Compound & Space group & Case & Method & Average DOS within approximately ±0.2 eV of the Fermi level [states/eV per atom] \\
\hline
Cd4SnO5 & No. 160 & at p = 8 GPa & SOGGA & 0.115 \\